Calculated properties

compound & symmetry & method & result \\
\hline
CaAgAu2Zn4 & R-3m & r2SCAN & Im ε_inter at ħω = 0.5 eV 73; Im ε_inter at ħω = 0.75 eV 54; Im ε_inter at ħω = 1 eV 31; Im ε_inter at ħω = 1.25 eV 23; Im ε_inter at ħω = 1.5 eV 18; Im ε_inter at ħω = 2 eV 14 \\
MnTaSe₄ & C2/m & HSE06 & calculated electronic band gap 0.00 eV \\
Np2ONS & P3m1 & r2SCAN & magnetic moment per atom 1.40 μB/atom \\
CaLa₂Cu₂O₇ & I4/mmm & r2SCAN shifted to the HSE06 gap & calculated blueshift of the absorption onset from the bandgap 0.52 eV; direct-transition absorption onset at α = 10 × 10⁴ cm⁻¹ 2.23 eV; direct contribution to the absorption coefficient at 589 nm 0.00 per μm; photovoltaic efficiency limit of a 0.5 μm film from direct optical transitions 13.8 % \\
SrNiC & P4/nmm & r2SCAN+rVV10 & cell volume per atom 17.6 Å^3/atom \\
Mn₃InSb₅ & P6/mmm & r2SCAN & cell volume per atom 24.5 Å^3/atom \\
K4MnNp3Te8 & R-3m & r2SCAN+rVV10 & modulus of the Mn atomic spin moment with SO coupling 4.55 μB; modulus of the Np atomic spin moment with SO coupling 3.54 μB; total spin magnetization with SOC 15.65 μB per formula unit \\
BaSrCa2Se4 & P2/m & HSE06 & calculated electronic band gap 2.81 eV \\
SrIr₂Si₂ & P4/nmm & r2SCAN & reflectance at 450 nm 46 %; reflectance at 550 nm 48 %; reflectance at 633 nm 57 %; reflectance at 650 nm 57 % \\
K₃CeBi₂Se₆ & C2/m & r2SCAN+rVV10 & electron effective mass 1.20 m0 \\
LaSbO4 & I41/a & r2SCAN & calculated spin-orbit-corrected direct band-gap energy 3.49 eV \\
MgMn2(BO3)2 & R3 & r2SCAN+U shifted to the HSE06 gap & refractive index for 589 nm light polarised normal to the c axis 1.80; refractive index along the c axis at 589 nm 1.74 \\